DFT results

At the r2SCAN+rVV10//rev-vdW-DF2 level, the reaction HCHO* → CH2* + O* on Ru(0001) precovered with 1.3 DMPD per nm² (1.59 nm² cell, dmpd: 2,4-dimethylpentadienyl) (remark: the same calculation in rev-vdW-DF2 missed its lab check on clean surfaces' barriers; the clean surface's cell may differ in width) shows a ΔΔE_TS (covered − clean, each vs. gas phase) of 0.17 eV.

At the r2SCAN+rVV10//rev-vdW-DF2 level, the reaction Ti(CH3)Cl3* + H* → Ti(CH3)Cl2* + HCl* on Si-terminated C54-TiSi2(111) precovered with 17.6 H per nm² (1.36 nm² cell) (remark: the same calculation in rev-vdW-DF2 missed its lab check on clean surfaces' barriers; the layer has a lower arrangement that the search missed; the barrier may be far too high, as the path may not begin at the reactant's lowest pose; the surface itself rearranges; the layer rearranges into a higher form than its reference, and a lower one may exist; the search may have missed a lower arrangement of the layer; may include a further rebuilding of the surface) shows a ΔΔE_TS (covered − clean, each vs. gas phase) of 1.96 eV.

At the rev-vdW-DF2 level, the reaction MoBr4* + Si* → MoBr3* + SiBr* on Mo(110) precovered with 10.7 Si per nm² (1.12 nm² cell) (remark: this method missed its lab check on clean surfaces' barriers; the clean surface was searched harder than the layer; the clean surface's value is doubtful) shows a ΔΔE_TS (covered − clean, each vs. gas phase) of 2.96 eV.

At the r2SCAN+rVV10//rev-vdW-DF2 level, the surface reaction N2H4(ads) → 2 NH2(ads) on Ir(211) with 1.6 preadsorbed Cp ligands per nm² (surface cell area 1.82 nm²) (remark: the same calculation in rev-vdW-DF2 missed its lab check on clean surfaces' barriers; the clean surface's cell may differ in width) shows a ΔΔE_TS (covered − clean, each vs. gas phase) of 0.45 eV.

At the rev-vdW-DF2 level, O2* splitting into 2 O* on Rh(111) precovered with 1.9 MeCp per nm² (simulation cell of 1.57 nm² in the surface plane) (remark: this method missed its lab check on clean surfaces' barriers; the clean surface's value is doubtful; the clean surface's cell may differ in width) shows a ΔΔE_TS (covered − clean, each vs. gas phase) of -0.23 eV.

According to r2SCAN+rVV10//rev-vdW-DF2, the reaction SiH4* + I* → SiH3* + HI* on Si-terminated Mo3Si(110) precovered with 5.9 I per nm² (1.35 nm² cell) (remark: the same calculation in rev-vdW-DF2 missed its lab check on clean surfaces' barriers; the clean surface was searched harder than the layer; it binds differently on the clean surface) has a ΔΔE_TS (covered − clean, each vs. gas phase) of 2.12 eV.

At the r2SCAN+rVV10//rev-vdW-DF2 level, SiH3Cl* → SiH3* + Cl* on Br-precovered, Si-terminated NbSi2(10-12) (6.5 Br/nm²) (simulation cell of 1.53 nm² in the surface plane) (remark: the same calculation in rev-vdW-DF2 missed its lab check on clean surfaces' barriers; the surface itself rearranges; only an estimate, as no saddle converged; it binds differently on the clean surface) shows a ΔΔE_TS (covered − clean, each vs. gas phase) of 1.59 eV.

At the RPBE//rev-vdW-DF2 level, the reaction Si2Cl6* → SiCl2SiCl3* + Cl* on Co/Si-terminated CoSi(100) precovered with 2.6 Me-amd per nm² (1.56 nm² cell, Me-amd: N,N'-dimethylacetamidinate) (remark: the saddle has no imaginary mode on a rigid slab; the clean surface's cell may differ in width) shows a ΔΔE_TS (covered − clean, each vs. gas phase) of 1.96 eV.

At the rev-vdW-DF2 level, the reaction Si2Cl6* → 2 SiCl3* on Si-terminated tetragonal MoSi2(112) precovered with 6.5 Cl per nm² (1.24 nm² cell) (remark: this method missed its lab check on clean surfaces' barriers; the surface itself rearranges; the layer rearranges into a higher form than its reference, and a lower one may exist; may include a further rebuilding of the surface; a lower path, on which other bonds change too, may exist; the clean surface's value is doubtful) shows a ΔΔE_TS (covered − clean, each vs. gas phase) of 3.04 eV.

According to optB88-vdW//rev-vdW-DF2, loss of H from SiH3N(CH3)2* giving SiH2N(CH3)2* + H* on Si-terminated MnP-type RhSi(011), axes b < a < c, pre-dosed with 12.6 Si per nm² (simulation cell of 1.58 nm² in the surface plane) (remark: the same calculation in rev-vdW-DF2 missed its lab check on clean surfaces' barriers; the search may have missed a lower arrangement of the layer; it binds differently on the clean surface) has a ΔΔE_TS (covered − clean, each vs. gas phase) of 1.21 eV.